Calculated properties

Within hybrid DFT (HSE06), ThTiGeO6 (P312, #149) is found to have a calculated electronic band gap of 4.8 eV.
Lu2BiO4I (P4/nmm, #129) was studied in DFT (PBE), where its cell volume per atom equals 18 Å³/atom.